Simulation summary

r2SCAN+rVV10 run on Ba6BiMg2 (space group P-62m) finished: elastic shear modulus = 7 GPa, Young's modulus E = 18 GPa
r2SCAN meta-GGA run on Ca2KO10Ta3 (space group P-1) finished: magnetization M = 0.0 μB per atom
r2SCAN+rVV10 run on Bi16O7SF32 (space group P1), (11-1) surface finished: specific surface energy = 0.5 J m-2
r2SCAN meta-GGA run on AlLiRh2 (space group Fm-3m) finished: crystallographic density Dx = 7.87 g/cm³, cohesive energy (E_coh) = 4.70 eV/atom, DOS at EF = 0.493 per eV per atom
r2SCAN+rVV10 run on CsRh40Te8 (space group P4/mmm) finished: crystallographic density Dx = 9.26 g/cm³, E_compound − E_competing phases = 71 meV atom⁻¹, cohesive energy (E_coh) = 5.27 eV/atom, DOS at EF = 1.22 per eV per atom
DD-RSH-CAM run on FMg10N13P4 (space group Cm) finished: computed electronic band gap from the dielectric-dependent range-separated hybrid DD-RSH-CAM = 4.92 eV
r2SCAN meta-GGA run on TiSiS (space group P4/nmm) finished: crystallographic density Dx = 4.02 g/cm³, E_compound − E_competing phases = 40 meV atom⁻¹, cohesive energy (E_coh) = 5.17 eV/atom, DOS at EF = 0.22 per eV per atom
r2SCAN meta-GGA run on Gd3Be2AlO8 (space group P21/c) finished: compression modulus = 172 GPa
DFT (PBEsol) run on La4Au9Ga24 (space group C2/m) finished: compression modulus = 90 GPa
r2SCAN meta-GGA run on Pd3Au (space group P63/mmc) finished: atomic volume = 16 Å³/atom
r2SCAN+rVV10 run on HfOS (space group P213), (111) surface finished: specific surface energy = 1.1 J m-2
r2SCAN meta-GGA run on Ni3Se8 (space group R-3), (10-10) surface, slab: large finished: r²SCAN ΔE_ads(H) = -0.12 eV, OOH adsorption energy using the regularized-restored SCAN (r²SCAN) functional = 4.23 eV, ΔE(H*) − ΔE(OOH*) computed with r2SCAN = -4.35 eV
r2SCAN meta-GGA run on Rb4Ba4TiNb2WO15(O2) (space group P1) finished: position of the hole polaron level relative to the valence band edge = 2.58 eV, stabilisation energy of the self-trapped hole relative to the delocalised hole = 1.32 eV
r2SCAN meta-GGA run on Ba2N2O2W (space group C2/m) finished: elastic shear modulus = 21 GPa, Young's modulus E = 58 GPa
r2SCAN meta-GGA run on O8TlW2Y (space group I-4), Va_Tl^{×} finished: vacancy-induced change in total magnetic moment = 0.00 μB
r2SCAN meta-GGA run on GdCu8Cd3GaGe3Te4Se12 (space group Pm) (remark: the magnetic order is undecided) finished: maximum local magnetic moment = 6.99 μB, magnetization = 0.10 T, E(lowest non-FM order) − E(FM) = -2 meV per magnetic atom